Computed values

compound  symmetry  case  functional  remark  result
amorphous phase of In-Ga-Zn-O with 1:2:1 cation stoichiometry  -  O atom (bonded to 1 In, 1 Ga and 1 Zn; 3.82 Å from the defect) at interstitial H (charge +1; as a hydroxyl; nearest metals Zn at 2.3 Å, In at 2.4 Å, Ga at 2.6 Å, In at 2.6 Å and Ga at 2.8 Å)  r²SCAN  not checked against measurements; a learned potential made the glass; without the cell's charged background, about 0.2 eV higher per unit of positive charge; with the core hole its sign may differ  initial-state O 1s core-level shift (CLS) from the mean O binding energy in the defect-free film -0.04 eV; ΔEB(O 1s, initial state) with respect to the same site in the defect-free cell -0.03 eV
elementary step Al(C2H5)2(ads) + CuCl(ads) → Al(C2H5)2Cl(ads) + Cu(ads) on η2-CuAl(001) (Al/Cu termination, axes b < c < a)  -  -  harmonic transition-state theory on rev-vdW-DF2  this method missed its lab check on barriers; the path's real top is probably higher; only an estimate, as no saddle converged  log10 of the forward rate constant in s⁻¹ at 200 °C, per site at unit coverages 6.6; log10 of the forward rate constant in s⁻¹ at 300 °C, per site at unit coverages 7.7; log10 of the forward rate constant in s⁻¹ at 400 °C, per site at unit coverages 8.4; log10 kb (s⁻¹ per site, unit coverages) at 300 °C 8.2
SiO2  P4_2/mnm  rutile type, tensile loading in the [110] direction, transverse and shear stresses relaxed  RPBE  -  true stress at 1% tensile strain 4.35 GPa; true stress at 2.5% tensile strain 9.98 GPa
V2AlC  P63/mmc  La on Al's site  r²SCAN  -  magnetic moment on the La atom 0 μ_B; relaxation volume ΔV_rel 15.8 Å3; minimum La-V distance 2.80 angstrom; minimum La-Al distance 3.00 angstrom
H-terminated Ge(100)-(2×1) (one H per dimer atom)  -  recoil ejection of GeH from the surface, whole GeH group kicked along the outward surface normal, 3 Ge–Ge bonds to the surface, group's Ge atom 1.45 Å below the topmost atom, 1.28 nm² cell, 0 K  r²SCAN  -  average Ge-Ge bond length to the surface before the kick 2.47 angstrom; intragroup Ge-H bond length before the kick 1.55 angstrom; net Bader charge on the group before the kick 0.00 e
gaseous GeF4(PH3)  -  name: tetrafluoro(phosphine)germanium  binary-encounter-Bethe (BEB) theory on G0W0 levels//ωB97X-D3(BJ)  not checked against measurements  rate coefficient for ionization by electron impact (Maxwell–Boltzmann distribution, k_BT_e = 2 eV) 6e-17 m³/s; rate coefficient for ionization by electron impact (Maxwell–Boltzmann distribution, k_BT_e = 3 eV) 8e-16 m³/s; rate coefficient for ionization by electron impact (Maxwell–Boltzmann distribution, k_BT_e = 5 eV) 7.9e-15 m³/s; rate coefficient for ionization by electron impact (Maxwell–Boltzmann distribution, k_BT_e = 10 eV) 5.6e-14 m³/s
anatase TiO2 (I41/amd) with a 6.25% W fraction on the Ti sublattice (1.8×10²¹ cm⁻³)  -  periodically doped with neutral impurities, r2SCAN cell parameters from before doping, excluding SOC  r²SCAN  the same calculation in HSE06 missed its lab check  optical effective mass m*_opt from rigidly filling the undoped host's conduction band with as many electrons 1.47 m₀; bare plasma energy for the same number of electrons in the rigid bands of the undoped host 1.85 eV
PtAl2  Fm-3m  vacancy-assisted Cu migration, occupying the Al lattice site, associated with a missing Al atom  r²SCAN  -  Bader charge on Cu at the saddle point 0.11 e; local magnetic moment on Cu in the transition state 0 μ_B; relaxation volume at the saddle point -6.2 Å3; shortest Cu–Pt separation in the transition-state geometry 2.55 angstrom; shortest Cu–Al separation in the transition-state geometry 2.87 angstrom